Within DFT (PBE), α-NaS (P-62m) (remark: doubtful: it includes the strain energy of another functional's geometry) is found to have a relative energy E_rel (reference: P63/mmc structure) of 2.60 meV per atom.

GeSi2O6 (#5) ((001) in-plane biaxial strain of +1%) was studied in r2SCAN meta-GGA, where its electron effective mass equals 0.52 m_0.

Within PBE+D3+SOC, Cu5AgI6 (#6) (uniaxially strained by +0.75% along [010]) is found to have a calculated minimum direct band gap of 1.131 eV.

As measured, unstrained Mg2SiO4 (forsterite, olivine, Pnma) has a band gap of 8.8 eV (approximate). Within HSE06@PBE, magnesium orthosilicate (#164) (uniaxially strained by +1% along [0001]) is found to have a calculated minimum direct band gap of 6.533 eV.

Within vdW-DF-cx, Al4ZnCdO8 (#216) is found to have a formation energy per atom of -2.7 eV atom⁻¹.

Within DFT (PBEsol), Mo2Ti2CN (#44) ((100) in-plane biaxial strain of -1.6%) is found to have a distance from N to its farthest first-shell neighbor of 2.109 Å and a perpendicular strain ε_⊥ along the (100) normal of 0.947 %.

Au4Rb3Cs (#123) (P4/mmm-type order, 33% pairs of dissimilar atoms) was studied in DFT (PBE), where its calculated E_gap equals 0.2 eV.

Within DFT (PBEsol), Ga2SrAs2 (#14) is found to have a hole effective mass m_h* harmonically averaged over directions of 0.535 m_0.

Within MACE-MPA-0 (machine-learned potential), NbFeCa2O6 (#123) is found to have a wavenumber of the lowest-lying optical phonon at the Brillouin zone centre (negative if imaginary) of -94.62 cm⁻¹.

Within r2SCAN meta-GGA, Sc3C2F (#164) is found to have a wavenumber of the lowest-lying optical phonon at the Brillouin zone centre (negative if imaginary) of 90.67 cm⁻¹.

Within PET-OMAD-S (machine-learned potential), AuAg (R-3m) is found to have a VRH shear modulus G of 35.05 GPa, a VRH-averaged elastic modulus E of 96.93 GPa, a Poisson's ratio (Voigt–Reuss–Hill average) of 0.383, a longitudinal wave velocity of the polycrystalline aggregate of 3.495 km/s, a polycrystalline transverse sound velocity of 1.523 km/s and a Θ_D (elastic) of 200.1 K.

Within DFT-LDA, InCdAg2 (#25) (remark: doubtful: it includes the strain energy of another functional's geometry) is found to have a formation energy per atom of 0.0 eV atom⁻¹.